Computed values

Li2NbH7 (space group P21/m); r2SCAN meta-GGA; total magnetic moment per atom: 0.00 μ_B/atom